Simulation summary

AgAu<sub>4</sub>In [C2/m, no. 12] by rev-vdW-DF2 => ΔE<sub>f</sub> -0.09 eV atom⁻¹
AgPt [Pmmn, no. 59] by PET-OMat-S (machine-learned potential) => ΔE<sub>f</sub> -0.02 eV atom⁻¹